formula & case & theory & remark & result \\
\hline
amorphous In-Ga-Zn oxide (In:Ga:Zn = 2:3:1) & Zn atom (bonded to 4 O; 3.70 Å from the defect) at interstitial H (charge -1; as H on metal; nearest metals In at 1.8 Å, Zn at 1.9 Å, Ga at 2.3 Å, In at 2.6 Å and In at 3.5 Å) & LAK on r2SCAN geometries & such values missed their lab check; a learned potential made the glass; usually not the lowest form at this charge; includes a lasting rearrangement of the glass & zinc-67 quadrupolar coupling C_Q -13.9 MHz \\
amorphous mixed oxide of indium, gallium and zinc in the atomic proportions 2:1:2 & Zn atom (bonded to 4 O at 1.93 to 2.03 Å) (the higher in coupling of 2 such), quenched, defect-free, sample ID 6 & HSE06 on r2SCAN geometries & such values missed their lab check; a learned potential made the glass & zinc-67 quadrupolar coupling C_Q 18.7 MHz \\
amorphous In-Ga-Zn oxide (In:Ga:Zn = 1:3:6) & Zn atom (bonded to 4 O; 3.02 Å from the defect) at an O vacancy holding two H (charge 0; as two H on metals; the missing O was bonded to 2 Ga and 1 Zn; nearest metals Ga at 1.8 Å, Ga at 1.9 Å, Zn at 2.5 Å, Ga at 2.6 Å and Zn at 3.2 Å) & DFT (r2SCAN) & such values missed their lab check; a learned potential made the glass & zinc-67 quadrupolar coupling C_Q -26.6 MHz; asymmetry parameter η of the electric field gradient tensor 0.88 \\
amorphous InGaZnO4 of low density (5.24 g/cm³) & Zn atom (bonded to 3 O; to 4 O without the defect; 1.60 Å from the defect) at an O vacancy with one H 3.1 Å away (charge -1; as H on metal; the missing O was bonded to 1 In, 2 Ga and 1 Zn; the metals nearest to the vacant site are Zn at 1.6 Å, In at 2.0 Å, Ga at 2.3 Å, In at 3.2 Å and Ga at 3.4 Å) & LAK on r2SCAN geometries & such values missed their lab check; a learned potential made the glass; it may ionize in a larger cell; metals trap two of the electrons, and in HSE06 such forms are almost never as stable as charge +1 & zinc-67 quadrupolar coupling C_Q 18.0 MHz \\
amorphous In-Ga-Zn oxide (In:Ga:Zn = 1:1:4) & Zn atom (bonded to 4 O; 3.22 Å from the defect) at an O vacancy holding one H (charge -1; as H on metal; the missing O was bonded to 1 Ga and 2 Zn; nearest metals Ga at 1.6 Å, Zn at 1.7 Å, Zn at 2.3 Å, Zn at 3.1 Å and Zn at 3.2 Å) & DFT (r2SCAN) & such values missed their lab check; a learned potential made the glass; metals trap two of the electrons, and in HSE06 such forms are almost never as stable as charge +1; the sign means little, as η is near 1 & zinc-67 quadrupolar coupling C_Q 15.1 MHz; asymmetry parameter η of the electric field gradient tensor 0.95 \\
amorphous Ga-Zn-O with Ga:Zn = 2:1 & Zn atom (bonded to 5 O; to 6 O without the defect; 2.34 Å from the defect) at an O vacancy (charge 0; the missing O was bonded to 2 Ga and 1 Zn; nearest metals Ga at 1.5 Å, Ga at 1.5 Å, Zn at 2.3 Å, Ga at 2.9 Å and Ga at 3.3 Å) & DFT (r2SCAN) & such values missed their lab check; a learned potential made the glass & zinc-67 quadrupolar coupling C_Q 14.9 MHz; asymmetry parameter η of the electric field gradient tensor 0.40 \\
amorphous In-Zn-O with In:Zn = 1:2 & Zn atom (neighbours O at 1.93, 1.94 and 1.95 Å; H at 1.65 Å; nearest metal In at 2.91 Å; 1.65 Å from the defect) at an O vacancy holding two H (charge +2; as one H on metal and a hydroxyl; the missing O was bonded to 2 In and 1 Zn; nearest metals Zn at 1.9 Å, In at 2.0 Å, In at 2.0 Å, In at 3.2 Å and Zn at 3.9 Å) & HSE06 on r2SCAN geometries & such values missed their lab check; a learned potential made the glass & zinc-67 quadrupolar coupling C_Q 10.3 MHz; asymmetry parameter η of the electric field gradient tensor 0.45 \\
amorphous In-Ga-Zn oxide (In:Ga:Zn = 5:1:6) & Zn atom (neighbours O at 1.94, 1.99 and 2.14 Å; H at 1.58 Å; nearest metal Zn at 2.77 Å; 1.58 Å from the defect) at an O vacancy with one H 3.7 Å away (charge -1; as H on metal; the missing O was bonded to 2 In and 2 Zn; the metals nearest to the vacant site are Zn at 1.8 Å, In at 2.0 Å, Zn at 2.3 Å, In at 2.7 Å and In at 3.4 Å) & DFT (r2SCAN) & such values missed their lab check; a learned potential made the glass; it may ionize in a larger cell; metals trap two of the electrons, and in HSE06 such forms are almost never as stable as charge +1 & zinc-67 quadrupolar coupling C_Q 24.1 MHz; asymmetry parameter η of the electric field gradient tensor 0.65 \\
amorphous In-Zn-O with In:Zn = 1:5 & Zn atom (bonded to 4 O; 2.46 Å from the defect) at interstitial H (charge -1; as a hydroxyl; nearest metals Zn at 2.5 Å, Zn at 2.5 Å, Zn at 2.5 Å, Zn at 2.6 Å and Zn at 3.1 Å) & DFT (r2SCAN) & such values missed their lab check; a learned potential made the glass; it may ionize in a larger cell; metals trap two of the electrons, and in HSE06 such forms are almost never as stable as charge +1 & zinc-67 quadrupolar coupling C_Q 14.0 MHz; asymmetry parameter η of the electric field gradient tensor 0.60 \\
amorphous Ga-Zn oxide (Ga:Zn = 1:2) & Zn atom (neighbours O at 1.99, 2.00 and 2.02 Å; H at 1.61 Å; nearest metal Zn at 2.70 Å; 1.61 Å from the defect) at interstitial H (charge -1; as H on metal; nearest metals Zn at 1.6 Å, Zn at 1.7 Å, Zn at 2.9 Å, Zn at 3.1 Å and Ga at 3.2 Å) & HSE06 on r2SCAN geometries & such values missed their lab check; a learned potential made the glass; usually not the lowest form at this charge & zinc-67 quadrupolar coupling C_Q 16.4 MHz; asymmetry parameter η of the electric field gradient tensor 0.76 \\
amorphous In-Zn-O with In:Zn = 1:3 & Zn atom (bonded to 4 O; 3.38 Å from the defect) at an O vacancy holding two H (charge +2; as one H on metal and a hydroxyl; the missing O was bonded to 4 Zn; nearest metals Zn at 1.9 Å, Zn at 1.9 Å, Zn at 2.1 Å, Zn at 3.2 Å and Zn at 3.4 Å) & LAK on r2SCAN geometries & such values missed their lab check; a learned potential made the glass & zinc-67 quadrupolar coupling C_Q -15.1 MHz \\
amorphous In-Zn-O with In:Zn = 5:1 & Zn atom (bonded to 4 O; 2.36 Å from the defect) (the lower in coupling of 2 such) at an O vacancy holding two H (charge +2; as one H on metal and a hydroxyl; the missing O was bonded to 3 In; nearest metals In at 2.0 Å, In at 2.1 Å, In at 2.3 Å, Zn at 3.4 Å and In at 3.6 Å) & HSE06 on r2SCAN geometries & such values missed their lab check; a learned potential made the glass & zinc-67 quadrupolar coupling C_Q -16.4 MHz \\
amorphous mixed oxide of indium, gallium and zinc in the atomic proportions 5:1:3 & Zn atom (bonded to 5 O; to 4 O without the defect; 2.77 Å from the defect) at interstitial H (charge -1; as a hydroxyl; nearest metals Ga at 2.3 Å, Zn at 2.4 Å, In at 2.7 Å, Zn at 2.8 Å and In at 2.9 Å) & HSE06 on r2SCAN geometries & such values missed their lab check; a learned potential made the glass; it may ionize in a larger cell; metals trap two of the electrons, and in HSE06 such forms are almost never as stable as charge +1; includes a lasting rearrangement of the glass & zinc-67 quadrupolar coupling C_Q 27.9 MHz \\
amorphous Ga-Zn oxide (Ga:Zn = 1:1) & Zn atom (bonded to 5 O; 3.47 Å from the defect) at an O vacancy holding one H (charge +1; as H on metal; the missing O was bonded to 2 Ga and 1 Zn; nearest metals Zn at 1.9 Å, Ga at 2.0 Å, Ga at 3.1 Å, Zn at 3.3 Å and Zn at 3.5 Å) & HSE06 on r2SCAN geometries & such values missed their lab check; a learned potential made the glass & zinc-67 quadrupolar coupling C_Q 13.4 MHz \\
amorphous mixed oxide of indium, gallium and zinc in the atomic proportions 4:1:1 & Zn atom (bonded to 4 O; 3.80 Å from the defect) at an O vacancy with one H 3.2 Å away (charge -1; as H on metal; the missing O was bonded to 2 In, 1 Ga and 1 Zn; the metals nearest to the vacant site are Ga at 1.5 Å, In at 1.9 Å, In at 2.1 Å, Ga at 3.7 Å and In at 3.8 Å) & HSE06 on r2SCAN geometries & such values missed their lab check; a learned potential made the glass; it may ionize in a larger cell; metals trap two of the electrons, and in HSE06 such forms are almost never as stable as charge +1; includes a lasting rearrangement of the glass & zinc-67 quadrupolar coupling C_Q 18.7 MHz \\
amorphous mixed oxide of indium, gallium and zinc in the atomic proportions 3:2:1 & Zn atom (bonded to 4 O; to 5 O without the defect; 3.69 Å from the defect) at an O vacancy (charge 0; the missing O was bonded to 1 In, 2 Ga and 1 Zn; nearest metals In at 1.6 Å, Ga at 1.6 Å, Ga at 2.7 Å, Zn at 3.1 Å and Ga at 3.2 Å) & LAK on r2SCAN geometries & such values missed their lab check; a learned potential made the glass; the structure isn't a minimum in HSE06 & zinc-67 quadrupolar coupling C_Q 23.9 MHz \\
amorphous Ga-Zn-O with Ga:Zn = 1:5 & Zn atom (bonded to 4 O at 1.91 to 2.10 Å), quenched, defect-free, sample ID 6 & HSE06 on r2SCAN geometries & such values missed their lab check; a learned potential made the glass & zinc-67 quadrupolar coupling C_Q 19.4 MHz \\
amorphous mixed oxide of indium, gallium and zinc in the atomic proportions 2:1:3 & Zn atom (bonded to 4 O; 2.18 Å from the defect) at an O vacancy (charge +2; the missing O was bonded to 1 In, 1 Ga and 2 Zn; nearest metals Zn at 2.2 Å, Ga at 2.3 Å, Zn at 2.4 Å, In at 2.6 Å and Zn at 3.4 Å) & HSE06 on r2SCAN geometries & such values missed their lab check; a learned potential made the glass & zinc-67 quadrupolar coupling C_Q 22.2 MHz \\
amorphous mixed oxide of indium, gallium and zinc in the atomic proportions 1:1:2 & Zn atom (bonded to 4 O; 3.40 Å from the defect) at an O vacancy with one H 3.4 Å away (charge -1; as H on metal; the missing O was bonded to 1 Ga and 3 Zn; the metals nearest to the vacant site are Zn at 1.5 Å, Ga at 1.6 Å, Zn at 2.8 Å, Zn at 3.3 Å and Zn at 3.4 Å) & DFT (r2SCAN) & such values missed their lab check; a learned potential made the glass; metals trap two of the electrons, and in HSE06 such forms are almost never as stable as charge +1 & zinc-67 quadrupolar coupling C_Q 34.4 MHz; asymmetry parameter η of the electric field gradient tensor 0.59 \\
amorphous mixed oxide of indium, gallium and zinc in the atomic proportions 3:1:1 & Zn atom (with a share of the trapped electrons; neighbours O at 1.95 and 2.04 Å; H at 1.68 Å; nearest metal In at 2.57 Å; 1.68 Å from the defect) at an O vacancy holding one H (charge -1; as H on metal; the missing O was bonded to 2 In and 2 Zn; nearest metals Zn at 1.7 Å, Zn at 1.9 Å, In at 2.4 Å, Zn at 2.5 Å and Ga at 3.2 Å) & LAK on r2SCAN geometries & such values missed their lab check; a learned potential made the glass; it may ionize in a larger cell; metals trap two of the electrons, and in HSE06 such forms are almost never as stable as charge +1; includes a lasting rearrangement of the glass & zinc-67 quadrupolar coupling C_Q -14.4 MHz; asymmetry parameter η of the electric field gradient tensor 0.35 \\
amorphous mixed oxide of indium, gallium and zinc in the atomic proportions 1:3:2 & Zn atom (bonded to 4 O; 3.16 Å from the defect) at interstitial H (charge +1; as a hydroxyl; nearest metals Ga at 2.3 Å, Zn at 2.4 Å, Zn at 2.5 Å, Zn at 2.7 Å and Ga at 2.9 Å) & LAK on r2SCAN geometries & such values missed their lab check; a learned potential made the glass; includes a lasting rearrangement of the glass & zinc-67 quadrupolar coupling C_Q 27.0 MHz \\